Simulation summary

At the r2SCAN+rVV10 level, a free-standing (010) film of 6 cation layers cut from polar orthorhombic (Pca21) Hf0.5Zr0.5O2 (polar axis c, Hf and Zr in alternate planes, with 1 × (3 O replaced by 2 N) on each face per 27 Å² cell) (remark: not checked against measurements) shows a polar displacement ratio u_mid/u_bulk (mid-film component along u_bulk) of 108 %, an abs. IP polar displacement, cations vs. anions, film center of 0.312 Å and a magnitude of the cation off-centring relative to the anions, perpendicular to the surface, at the centre of the film of 0.003 Å. At the r2SCAN+rVV10 level, a free-standing (101) film of 4 cation layers cut from polar orthorhombic (Pca21) HfO2 (polar axis c, bare) (remark: not checked against measurements) shows a polar displacement ratio u_mid/u_bulk (mid-film component along u_bulk) of 50 %, an abs. IP polar displacement, cations vs. anions, film center of 0.187 Å and a polar displacement Δz (cation minus anion) in the central layers of the slab, toward the positive surface of 0.021 Å. According to r2SCAN+rVV10, a free-standing wurtzite (P6_3mc) AlN(0001) slab with 3 cation layers ((2×2) surface cell, OH⁻ on the positive face and H⁺ on the negative face, 3 of each added per 33 Å²) (remark: not checked against measurements) has a polar displacement ratio u_mid/u_bulk (mid-film component along u_bulk) of 121 %, an abs. IP polar displacement, cations vs. anions, film center of 0.034 Å and a polar displacement Δz (cation minus anion) in the central layers of the slab, toward the positive surface of 0.713 Å. According to r2SCAN+rVV10, a free-standing (001) slab of polar orthorhombic (Pca21) ZrO2 with 4 cation layers (polarization along c, 1 F⁻ adsorbed on the positive surface and 1 O replaced by F on the negative surface per 27 Å² cell) (remark: not checked against measurements) has a polar displacement ratio u_mid/u_bulk (mid-film component along u_bulk) of 113 %, an abs. IP polar displacement, cations vs. anions, film center of 0.036 Å and a polar displacement Δz (cation minus anion) in the central layers of the slab, toward the positive surface of 0.327 Å. At the r2SCAN+rVV10 level, a free-standing wurtzite (P6_3mc) ZnO(11-20) slab with 10 cation layers (unpassivated) (remark: not checked against measurements) shows a polar displacement ratio u_mid/u_bulk (mid-film component along u_bulk) of 100 %, an abs. IP polar displacement, cations vs. anions, film center of 0.624 Å and a magnitude of the cation off-centring relative to the anions, perpendicular to the surface, at the centre of the film of 0.000 Å.